Computed values

| Crystal | System | Method | Remark | Parent-crystal ΔE vs. bulk monoclinic (P21/c) [meV per cation] |
|---|---|---|---|---|
| substrate-free ZrO$_2$ film 2 cation layers thick, cut parallel to the (010) plane of the antipolar Pbca crystal | indexed on a 10.1 × 5.3 × 5.1 Å cell, bare | HSE06 on r2SCAN+rVV10 geometries | not checked against measurements | 55.1 |
| free-standing (011) slab of polar orthorhombic (Pca21) HfO$_2$ with 8 cation layers | polar axis c, with 4 H2O taken up on each face per 37 Å² cell | PBEsol on r2SCAN+rVV10 geometries | not checked against measurements | 60.0 |
| vacuum-separated Hf$_{0.5}$Zr$_{0.5}$O$_2$ (110) slab containing 6 cation planes and constructed from the tetragonal structure (space group P42/nmc) | indexed on a 3.6 × 3.6 × 5.2 Å cell, Hf and Zr in alternate planes, with 2 × (O replaced by 2 F) on each face per 26 Å² cell | r2SCAN on r2SCAN+rVV10 geometries | not checked against measurements | 114.1 |